| compound | system | theory | remark | base-10 logarithm of the desorption rate constant in s⁻¹ at 200 °C | base-10 logarithm of the desorption rate constant in s⁻¹ at 300 °C | base-10 logarithm of the desorption rate constant in s⁻¹ at 400 °C |
|---|---|---|---|---|---|---|
| CH3CH2CH3 adsorbate on a Si/Ti-terminated (131) slab of C54-type TiSi2 (bulk axes a < b < c) | - | detailed balance with unit sticking on r2SCAN+rVV10//rev-vdW-DF2 | the same calculation in rev-vdW-DF2 missed its lab check on binding energies | 8.3 | 9.6 | 10.4 |
| SiO(ads) on Rh(211) | - | detailed balance with unit sticking on rev-vdW-DF2 | this method missed its lab check on binding energies | -24.6 | -17.4 | -12.4 |
| MoO2Cl2(ads) on Mo(110) | - | detailed balance with unit sticking on r2SCAN+rVV10//rev-vdW-DF2 | the same calculation in rev-vdW-DF2 missed its lab check on binding energies | -40.6 | -30.4 | -23.3 |
| adsorbed Al(N(CH3)2)F2 on the Al-terminated (110) facet of Al3Ti | - | detailed balance with unit sticking on optB88-vdW//rev-vdW-DF2 | the same calculation in rev-vdW-DF2 missed its lab check on binding energies | -7.9 | -3.4 | -0.2 |
| CH3Cl(ads) on Ru(0001) | - | detailed balance with unit sticking on optB88-vdW//rev-vdW-DF2 | the same calculation in rev-vdW-DF2 missed its lab check on binding energies | 8.5 | 9.6 | 10.3 |
| surface-bound SiH3N(CH3)2 on silicon-terminated CoSi2(111) | - | detailed balance with unit sticking on optB88-vdW//rev-vdW-DF2 | the same calculation in rev-vdW-DF2 missed its lab check on binding energies | 8.0 | 9.7 | 10.9 |
| Ni(tmeda)Cl2 adsorbed on Ni/Si-terminated NiSi(111) | tmeda: tetramethylethylenediamine | detailed balance with unit sticking on rev-vdW-DF2 | this method missed its lab check on binding energies | -5.9 | -1.9 | 0.8 |
| surface-bound CH3NCH2 on silicon-terminated Mo3Si(110) | - | detailed balance with unit sticking on rev-vdW-DF2 | this method missed its lab check on binding energies | 1.1 | 4.0 | 6.1 |
| adsorbed CH3I on Si-terminated tetragonal MoSi2(112) | - | detailed balance with unit sticking on rev-vdW-DF2 | this method missed its lab check on binding energies | 9.8 | 10.6 | 11.1 |
| CHCF(ads) on Ir(111) | - | detailed balance with unit sticking on rev-vdW-DF2 | this method missed its lab check on binding energies | -21.6 | -14.8 | -10.1 |
| Al(CH3)ClI/Al3Sc(111) with mixed Al/Sc termination | - | detailed balance with unit sticking on rev-vdW-DF2 | this method missed its lab check on binding energies; some starts fell apart, so it may be short-lived | -4.0 | -0.4 | 2.2 |
| SiHI3 adsorbed on Cu(111) | - | detailed balance with unit sticking on rev-vdW-DF2 | this method missed its lab check on binding energies; some starts fell apart, so it may be short-lived | 8.0 | 9.4 | 10.4 |